{"compound": "cesium sodium silver hydride Cs3NaAg2H6", "space_group": "No. 164", "method": "r²SCAN", "ab-plane effective electron mass [m0]": 0.99, "electron effective mass along c [m0]": 19}